First-principles data

1. monoclinic MgB3C2N in C2/c, #15: diffusion Monte Carlo on cohesion (with LDA's fixed nodes, against r²SCAN) correction by diffusion Monte Carlo to the cohesive energy -0.08 eV per atom
2. tetragonal scandium indium oxide (ScIn5O4) in P4/nmm, #129: DFT-r2SCAN volume 19.7 Å³/atom